Simulation summary

We ran r2SCAN+rVV10 on Pb4Sn2C3Ge3 (P3m1) and found that its volume is 23.2 Å^3/atom.